First-principles data

[LDA] CsRb3Na2As2 (P3m1) (remark: doubtful: it includes the strain energy of another functional's geometry): Rb2NaAs–Cs2NaAs mixing energy (P63/mmc endmembers as reference) = 0.100 meV/atom
[LDA] Cs3RbNa2As2 (P3m1) (remark: doubtful: it includes the strain energy of another functional's geometry): Rb2NaAs–Cs2NaAs mixing energy (P63/mmc endmembers as reference) = 0.291 meV/atom